Within PBE+D3, ordered Ga0.75Al0.25P0.5As0.5 in Pm (under biaxial strain of -0.8% in the (001) plane) is found to have a theoretical minimum direct band gap of 1.201 eV.
ordered Ga0.5Al0.5As0.5P0.5 in Pmm2 (external pressure of 4.5 GPa) was studied in GW (G₀W₀@PBE), where its theoretical minimum direct band gap equals 2.057 eV.
A sheet of InSbSeTe2 (on the lattice of BiSbSeTe2) was studied in HSE03, where its theoretical minimum direct band gap equals 1.026 eV.
Within LAK, ordered Ga0.5Al0.5As0.5Sb0.5 in Pmm2 is found to have a theoretical minimum direct band gap of 0.986 eV.
SiC in P3m1 ([0001]–[1-100] shear strain: +3.38%) was studied in GW (G₀W₀@PBEsol), where its theoretical minimum direct band gap equals 3.700 eV. Experiment gives unstrained SiC (cubic, F-43m) a smallest direct gap of 6.0 eV (300 K).
Within PBE, RbAsF6 in R-3 (using the KAsF6 cell parameters) is found to have a theoretical minimum direct band gap of 5.040 eV.
ZnSiN2 in P3m1 was studied in TPSS, where its theoretical minimum direct band gap equals 0.706 eV.
ordered Ga0.8Al0.2P0.2As0.8 in R3m (under biaxial strain of -1% in the (0001) plane) was studied in PBEsol, where its theoretical minimum direct band gap equals 0.874 eV.